Q: What does DFT (r2SCAN) give for Cd2AsF (space group P-6m2, hexagonal)?
A: The density of states N(E) averaged over approximately EF ± 0.2 eV is 0.094 states/eV per atom.

Task: estimate the DFT (PBE) result for platinum monogermanide (PtGe) (space group F-43m, cubic).
Answer: density of states N(E) averaged over approximately EF ± 0.2 eV 0.439 states/eV per atom and ⟨vF⟩ 9.161 10⁵ m/s

Task: estimate the DFT (PBEsol) result for GeSiCSn (space group Pmn2_1, orthorhombic) (-3% uniaxial strain along [100]).
Answer: density of states N(E) averaged over approximately EF ± 0.2 eV 0.293 states/eV per atom and σ (uniaxial, tension positive) -6.719 GPa

Q: What does PW91 give for NaCuGa2O4 (space group P-6m2, hexagonal) (remark: doubtful)?
A: The density of states N(E) averaged over approximately EF ± 0.2 eV is 0.098 states/eV per atom.

Task: estimate the DFT (PBEsol) result for Fe4Co (space group Fmmm, orthorhombic) (+2% biaxial strain in the (001) plane) (remark: doubtful).
Answer: density of states N(E) averaged over approximately EF ± 0.2 eV 0.800 states/eV per atom and E_strain 9.086 meV/atom

Q: What does AM05 give for BaCd2S3 (space group Cmmm, orthorhombic) (on the lattice of SrCd2S3)?
A: The density of states N(E) averaged over approximately EF ± 0.2 eV is 0.104 states/eV per atom.

Task: estimate the DFT (LDA) result for a sheet of Ta2PdS6 (+3.2% biaxial strain in its plane).
Answer: density of states N(E) averaged over approximately EF ± 0.2 eV 0.132 states/eV per atom, E_strain 22.76 meV/atom and average in-plane stress (tensile positive) 3.447 N/m

Task: estimate the WC result for NbMo2CN2 (space group P-6m2, hexagonal) (+1% biaxial strain in the (11-20) plane).
Answer: density of states N(E) averaged over approximately EF ± 0.2 eV 0.302 states/eV per atom

Q: What does DFT (PBEsol) give for Ni3PdInBi (space group P3m1, trigonal)?
A: The density of states N(E) averaged over approximately EF ± 0.2 eV is 0.643 states/eV per atom, the free-carrier plasma energy averaged over all directions is 4.523 eV, the basal-plane Drude plasma energy ħω_p is 4.972 eV, the Drude plasma frequency for light polarized along c is 3.453 eV, the product of resistivity and electron mean free path, averaged over directions is 10.42 10⁻¹⁶ Ω m² and the basal-plane ρλ is 8.796 10⁻¹⁶ Ω m².

Task: estimate the DFT (PBEsol) result for vanadium dioxide (VO2) (space group P4_2/mnm, tetragonal) (on the lattice of SnO2).
Answer: density of states N(E) averaged over approximately EF ± 0.2 eV 1.062 states/eV per atom, spin polarisation near the Fermi level 100 % and highest spin magnetic moment among all atomic sites 1.188 μB

Q: What does DFT (PBEsol) give for Ag2Ni3Sn2 (space group C2/m, monoclinic) (-2.4% biaxial strain in the (001) plane)?
A: The density of states N(E) averaged over approximately EF ± 0.2 eV is 0.599 states/eV per atom, the E_strain is 6.161 meV/atom and the mean in-plane stress σ∥ (positive = tensile) is -2.191 GPa.

Q: What does DFT (LDA) give for GeTa2C2Sn (space group P3m1) (-0.5% biaxial strain in the (0001) plane)?
A: The density of states N(E) averaged over approximately EF ± 0.2 eV is 0.520 states/eV per atom, the E_strain is 0.649 meV/atom and the mean in-plane stress σ∥ (positive = tensile) is -1.211 GPa.

Q: What does DFT (PBEsol) give for FeCo2Pd (space group P2/m, monoclinic)?
A: The density of states N(E) averaged over approximately EF ± 0.2 eV is 0.881 states/eV per atom, the ⟨vF⟩ is 3.050 10⁵ m/s, the spin polarisation near the Fermi level is -67.05 % and the highest spin magnetic moment among all atomic sites is 2.699 μB.

Task: estimate the PW91 result for HfTiGeSi3 (space group C2, monoclinic) (+2.4% biaxial strain in the (001) plane).
Answer: density of states N(E) averaged over approximately EF ± 0.2 eV 0.352 states/eV per atom

Task: estimate the revPBE result for RuCoNi2Al4 (space group R-3m, rhombohedral) (-0.8% biaxial strain in the (0001) plane).
Answer: density of states N(E) averaged over approximately EF ± 0.2 eV 0.457 states/eV per atom, spin polarisation near the Fermi level 12.26 % and highest spin magnetic moment among all atomic sites 0.748 μB

Q: What does AM05 give for RhCoAl2 (space group P4/mmm)?
A: The density of states N(E) averaged over approximately EF ± 0.2 eV is 0.417 states/eV per atom, the ⟨vF⟩ is 3.131 10⁵ m/s and the highest spin magnetic moment among all atomic sites is 0.000 μB.